Calculated properties

the transition state of the gas-phase oxygen transfer Ir(EtCp)(CO) + N2O → IrO(EtCp)(CO) + N2, singlet path, step 1 of 2 by ωB97X-D3(BJ) -> N-O distance (bond that the reaction breaks) 1.25 Å, N-O Mayer bond order (bond that the reaction breaks) 1.18, Ir-O distance (bond that the reaction forms) 2.17 Å, Ir-O Mayer bond order (bond that the reaction forms) 0.33
reactant complex of the gas-phase oxygen transfer MoCp(CO)(NO) + N2O → MoOCp(CO)(NO) + N2, singlet spin state by ωB97X-D3(BJ) -> N-O distance (bond that the reaction breaks) 1.18 Å, N-O Mayer bond order (bond that the reaction breaks) 1.82, Mo-O distance (bond that the reaction forms) 4.42 Å, Mo-O Mayer bond order (bond that the reaction forms) 0.02
the product complex of the gas-phase oxygen transfer Rh(acac)(cod) + N2O → RhO(acac)(cod) + N2, singlet; acac: acetylacetonate, cod: 1,5-cyclooctadiene by ωB97X-D3(BJ) (remark: spin-contaminated) -> N-O distance (bond that the reaction breaks) 3.53 Å, N-O Mayer bond order (bond that the reaction breaks) 0.00, Rh-O distance (bond that the reaction forms) 1.87 Å, Rh-O Mayer bond order (bond that the reaction forms) 1.00
reactant complex of the gas-phase oxygen transfer CuI + N2O → CuOI + N2, singlet spin state by ωB97X-D3(BJ) -> N-O distance (bond that the reaction breaks) 1.17 Å, N-O Mayer bond order (bond that the reaction breaks) 1.89, Cu-O distance (bond that the reaction forms) 4.19 Å, Cu-O Mayer bond order (bond that the reaction forms) 0.00